DFT results

LiZnInF$_{6}$ [P321] was studied in r2SCAN+rVV10, where its magnetization M equals 0.00 μB per atom.